- RhAu2Zn3(110) surface in P4/mmm, d_slab = 6.4 Å: r²SCAN mean nearest-neighbour distance 2.639 angstrom, separation of the film's two opposite outermost atomic planes 4.375 angstrom, smallest interatomic separation 2.526 angstrom
- YRu4P2(001) surface in P4_2/mnm, d_slab = 5.6 Å: r²SCAN mean nearest-neighbour distance 2.397 angstrom, separation of the film's two opposite outermost atomic planes 3.736 angstrom, smallest interatomic separation 2.300 angstrom
- chromium diarsenide(100) surface in Cmc2_1, d_slab = 9.1 Å: r²SCAN mean nearest-neighbour distance 2.444 angstrom, separation of the film's two opposite outermost atomic planes 8.404 angstrom, smallest interatomic separation 2.423 angstrom
- SrCa8Bi6(10-11) surface in R-3, d_slab = 14.8 Å: PBEsol mean nearest-neighbour distance 3.137 angstrom, separation of the film's two opposite outermost atomic planes 14.01 angstrom, smallest interatomic separation 2.992 angstrom
- Fe3Co3Pt2Ni2(110) surface in P4mm, d_slab = 7.9 Å: PBEsol mean nearest-neighbour distance 2.407 angstrom, separation of the film's two opposite outermost atomic planes 6.217 angstrom, smallest interatomic separation 2.312 angstrom
- TiCrC in R3m, (11-20) surface, 5.9 Å film: r²SCAN mean nearest-neighbour distance 1.948 angstrom, separation of the film's two opposite outermost atomic planes 4.622 angstrom, smallest interatomic separation 1.857 angstrom
- Ti3Ru3Ni2Al2(010) surface in Amm2, d_slab = 6.2 Å: r²SCAN mean nearest-neighbour distance 2.530 angstrom, separation of the film's two opposite outermost atomic planes 4.365 angstrom, smallest interatomic separation 2.422 angstrom
- Hf4C2SbAs in P-6m2, (11-20) surface, 6.7 Å film: r²SCAN mean nearest-neighbour distance 2.338 angstrom, separation of the film's two opposite outermost atomic planes 5.713 angstrom, smallest interatomic separation 2.167 angstrom
- LaNiCuGa(11-20) surface in R3m, d_slab = 8.4 Å: r²SCAN mean nearest-neighbour distance 2.499 angstrom, separation of the film's two opposite outermost atomic planes 6.542 angstrom, smallest interatomic separation 2.367 angstrom
- Y2Zn6Ge3(10-10) surface in P-62m, d_slab = 19.4 Å: r²SCAN mean nearest-neighbour distance 2.584 angstrom, separation of the film's two opposite outermost atomic planes 18.19 angstrom, smallest interatomic separation 2.460 angstrom
- Sr3Al2Ge2(010) surface in Immm, d_slab = 9.6 Å: r²SCAN mean nearest-neighbour distance 2.830 angstrom, separation of the film's two opposite outermost atomic planes 7.699 angstrom, smallest interatomic separation 2.503 angstrom
- TaRhGe(010) surface in Pnma, d_slab = 3.8 Å: r²SCAN mean nearest-neighbour distance 2.522 angstrom, separation of the film's two opposite outermost atomic planes 2.855 angstrom, smallest interatomic separation 2.507 angstrom